orthorhombic K₂AuP (100) surface (Cmcm, no. 63) by r2SCAN meta-GGA => ionization potential 1.60 eV